First-principles data

## LaNiAl (P4/nmm)
HISS results
calculated bandgap: 0.0 eV
measured: LaNiAl (phase not stated): band gap 0 eV (a metal, no gap)